| compound | symmetry | system | theory | result |
|---|---|---|---|---|
| MoOBr2I2 | C2/m, monoclinic | +1.5% isotropic strain within the (001) plane | DFT-HSE06 | DOS near E_F (about ±0.2 eV) 0.100 states/eV per atom |
| Sc3Pt2Al | Immm | - | DFT-PBEsol | DOS near E_F (about ±0.4 eV) 0.622 states/eV per atom |
| ZnSrO2 | P3_121, trigonal | - | DFT-PBEsol | harmonic mean of the directional hole effective masses 2.769 m_e; shear modulus (VRH average) 30.51 GPa; polycrystalline Young's modulus (Hill) 83.14 GPa; elastic stiffness constant C11 148.5 GPa; elastic stiffness constant C12 94.52 GPa; elastic stiffness constant C13 73.89 GPa |
| Pt2Cu3 | C2/m | - | DFT-PBEsol | bulk modulus 213 GPa |
| ZnPb3STe3 | R3m, rhombohedral | - | PET-OMAD-S (machine-learned potential) | shear modulus (VRH average) 13.05 GPa; polycrystalline Young's modulus (Hill) 35.83 GPa; elastic stiffness constant C11 57.33 GPa; elastic stiffness constant C12 42.53 GPa; elastic stiffness constant C13 38.07 GPa; elastic stiffness constant C33 70.62 GPa |
| PdCs2Se2 | Immm, orthorhombic | - | SCAN | formation enthalpy -1.05 eV per atom |
| ZnMo2 | P-3m1, trigonal | - | PBEsol+DMFT | long-time d-shell moment in the paramagnet (maximum over sites) 0.008 μB; max. d-shell μ_inst 1.743 μB; quasiparticle mass enhancement 1.101 |
| FeLiF6 | R-3, rhombohedral | - | RPA@r²SCAN | formation enthalpy -2.05 eV per atom |